Within DFT-r2SCAN, LiBa2Pb6 (Fm-3m, No. 225) is found to have a real part ε1 of the complex permittivity for 633 nm light of -8.3 and an imaginary part of the dielectric constant at a wavelength of 633 nm of 30.

Within r2SCAN+rVV10, Ba3Sb2Se7 (C2/c, No. 15) is found to have a valence-band separation Ev1 − Ev2 of 0.00 eV.

Li2UZrO6 (R3, No. 146) was studied in DFT-r2SCAN, where its O 2p PDOS per atom integrated over occupied states equals 4.8 and its normalized first moment of the occupied O 2p projected density of states about the VBM equals -1.91 eV.

As measured, BaWO4 (tetragonal, I41/a) has a refractive index of 1.84 (at 1064 nm). Within r2SCAN shifted to the HSE06 gap, barium tungstate (BaWO4) (I41/amd, No. 141) is found to have a long-wavelength refractive index of 1.78, a high-frequency dielectric constant ε∞ of 3.18, a 589 nm refractive index of 1.81, a Δn (long-wavelength limit) of 0.078, a refractive-index anisotropy at 589 nm of 0.083 and a V-number of 42.

Within r2SCAN+U, SrCrF6 (C2/m, No. 12) is found to have a Curie point of 5.6 K, a mean-field transition temperature TMF of 7.6 K, a TCW of 7.6 K, a bandwidth of the spin-wave dispersion of 3.6 meV, a spin stiffness D of 7.5 meV Å² and an exchange stiffness coefficient of 0.06 pJ/m.

Within DFT-r2SCAN, BaZr(AsO4)2 (P-3, No. 147) is found to have an effective hole mass parallel to the ab plane of 4.3 m0 and a hole effective mass along c of 7.1 m0.

Within DFT-r2SCAN, ordered W0.375Mo0.625 (Amm2, No. 38) is found to have a W 5d partial density of states at the Fermi level per eV per W atom of 0.33 and a Mo 4d partial density of states at the Fermi level per eV per Mo atom of 0.42.

Within DFT-r2SCAN, CsNa2Ca2F7 (I4/mmm, No. 139) is found to have an average volume per atom of 16 Å^3/atom.

HfZrCS (P-3m1, No. 164) was studied in DFT-r2SCAN, where its average volume per atom equals 15 Å^3/atom.

Within r2SCAN+rVV10, ordered Na0.75Li0.25At (Cmmm, No. 65) is found to have a hole effective mass along c of 1.3 m0, a m*h,b of 1.4 m0 and a mh* (∥ a) of 1.6 m0.

Within DFT-r2SCAN, Sc8OsAg2 (C2/m, No. 12) is found to have a formation energy per atom of -0.3 eV per atom.

monoclinic rubidium dichromate (P21/c, No. 14) was studied in DFT-r2SCAN, where its first-neighbor distance r(Cr–O) equals 1.60 Å and its first-neighbor distance r(Rb–O) equals 2.87 Å.